Simulation summary

Zr₂Al₃C₄ [P6₃/mmc], +1% equibiaxial strain in (112̄0)
functional: GGA-PBE
electronic DOS in a window of about ±0.4 eV centered on the Fermi energy: 0.114 states/eV per atom
elastic strain energy: 2.958 meV/atom
direction-averaged in-plane stress σ_ip (positive for tension): 3.942 GPa

HfW [Pm3̄m], +1.6% equibiaxial strain in (110)
functional: PET-OMAD-S (machine-learned potential)
lowest Γ-point phonon frequency excluding acoustic modes (imaginary reported as negative): 157.6 cm^-1

NaLi3H4 [Pmmm], +0.75% biaxial strain in the (100) plane
functional: GW (G0W0@PBE)
calculated bandgap energy: 5.2 eV

Ta₂Se₅ [Cmmm]
functional: MACE-MPA-0 (machine-learned potential)
lowest Γ-point phonon frequency excluding acoustic modes (imaginary reported as negative): -28.08 cm^-1

RuFeSe₄ [P2/m]
functional: r²SCAN
Debye temperature (elastic): 450.3 K

CrTiMoN₃ [P3m1]
functional: MACE-MPA-0 (machine-learned potential)
C44: 77.66 GPa
polycrystalline Poisson's ratio ν (Hill average): 0.371
longitudinal sound velocity v_l (polycrystalline): 6.795 km s⁻¹
isotropic aggregate V_S: 3.074 km s⁻¹
Debye temperature (elastic): 488.8 K

BaSrZr2O6 [R3m], +0.75% biaxial strain in the (0001) plane
functional: GGA-PBEsol
calculated bandgap energy: 3.2 eV

YHfN₂ [P4/mmm], fixed LaHfN₂ cell
functional: LDA (VWN)
calculated bandgap energy: 0.0 eV